Compound  Case  Functional  Remark  Result
unsupported (001) nanosheet comprising 4 cationic layers of orthorhombic Pca21-Hf0.5Zr0.5O2  (1×2) slab polarized along c, alternating planes of hafnium and zirconium, 1 O²⁻ per 53 Å² cell taken from the negative face and placed on the positive face  r2SCAN+rVV10  not checked against measurements; it may have no barrier to the lower form; only metastable  ECoN in cation layer 1 (numbered from the positive face of the polarization) 4.9; ECoN in cation layer 2 (numbered from the positive face of the polarization) 6.6; ECoN in cation layer 3 (numbered from the positive face of the polarization) 6.5; ECoN in cation layer 4 (numbered from the positive face of the polarization) 5.1
amorphous SiO2 with 4.1 OH per nm², carrying the product of O-H* + Mo(C6H6)2 → O-Mo(C6H6)(C6H6·H)*  H2 adsorbed, 1.45 nm² cell, gas at 10 Pa  transition-state theory on r2SCAN+rVV10  not checked against measurements; one patch of a glass that a learned potential made; the precursor's own reaction is doubtful; the slab has a lower form  log10 of the equilibrium site occupancy (fraction of sites) by the intact molecule at 250 °C, neglecting reactions -8.0
Σ53 (950)[001] symmetric tilt grain boundary in bcc Ta  -  PBEsol  not checked against measurements; may depend on the cell's size  work of separation per unit area 4.05 J m⁻²
Hf(OMe)4 adsorbed on bare θ-TaN(0001), ending in Ta  molecular adsorption, coverage 1.12 nm⁻²  rev-vdW-DF2  partly dissociated, with a bond stretched by over 18%; the surface is metastable, as it has a lower form  shortest bond from adsorbate Hf to surface Ta 2.85 angstrom
gas-phase ion-pair formation e⁻ + AlMe3(OH2) → AlMe2(OH2)⁺ + CH3⁻ + e⁻  -  ωB97M-V//ωB97X-D3(BJ)  not checked against measurements  thermochemical threshold at 0 K 8.53 eV
AlCl3 adsorbed at the bare (100) facet of MgO  molecular adsorption, coverage 0.71 nm⁻²  RPBE-D3//r2SCAN+rVV10  not checked against measurements; counts from the monomer, though the vapour can be largely dimers  E_slab+ads − E_slab − E_ads,free -2.73 eV
a-InGaZnO4 (cooling rate 3 K/ps)  Ga atom (bonded to 4 O; 3.47 Å from the defect) at interstitial H (charge -1; as H on metal; nearest metals Zn at 1.7 Å, Zn at 1.9 Å, In at 2.2 Å, Ga at 2.7 Å and Ga at 3.1 Å)  LAK on r2SCAN geometries  such values missed their lab check; a learned potential made the glass; usually not the lowest form at this charge; includes a lasting rearrangement of the glass; the sign means little, as η is near 1  ⁷¹Ga QCC (C_Q) -17.0 MHz
GaEt3 adsorbed on β-Si3N4(0001) with 6.0 OH and 6.0 NH per nm²  molecular adsorption, coverage 0.67 nm⁻²  rev-vdW-DF2//r2SCAN+rVV10  not checked against measurements; the surface is metastable, as it has a lower form  E_slab+ads − E_slab − E_ads,free -0.71 eV
(110) face of bare molybdenum  ordered monolayer of the carboxylic acid C12H24O2 (R-COOH → RCOO* + ½ H2, R = undecyl), areal density 3.58 nm⁻², 1-molecule supercell  optB88-vdW on rev-vdW-DF2 geometries  this kind of calculation missed its lab check; such changes were mostly too negative; noisy by about 0.05 eV; a carboxylate has bent over, and binds through its carbon too  coating-induced work function change -0.83 eV
gas-phase dissociative ionization e⁻ + SiMe3Cl → SiMe3 + Cl⁺ + 2 e⁻  -  PBE0-D3(BJ)//ωB97X-D3(BJ)  not checked against measurements  thermochemical threshold at 0 K 17.92 eV
isolated system of one neutral cobalt atom and one neutral antimony atom  spin-polarized (unrestricted), lowest state found  scalar-relativistic r2SCAN  -  number of spin-up minus spin-down electrons with the atoms 0.7 Å apart 2; number of spin-up minus spin-down electrons with the atoms 0.8 Å apart 2; number of spin-up minus spin-down electrons with the atoms 0.9 Å apart 0.00; number of spin-up minus spin-down electrons with the atoms 1 Å apart 2; number of spin-up minus spin-down electrons with the atoms 1.1 Å apart 2; number of spin-up minus spin-down electrons with the atoms 1.2 Å apart 2
a-In-Ga-O (cation ratio In:Ga = 2:1)  48 In atoms, defect-free, melt-quenched sample 1  r2SCAN with semicore states  such values missed their lab check, which had only other elements; a learned potential made the glass  site-averaged absolute value of C_Q for ¹¹⁵In (all In sites) 213 MHz; ¹¹⁵In QCC C_Q (mean magnitude over the 18 atoms with an oxygen coordination number of 5) 225 MHz; ¹¹⁵In QCC C_Q (mean magnitude over the 27 atoms with an oxygen coordination number of 6) 205 MHz